First-principles data

[rev-vdW-DF2] NH3 adsorbate on Ir(100): shortest N-Ir distance (adsorbate N, surface Ir) = 2.14 Å, N–H bond distance in the adsorbate = 1.02 Å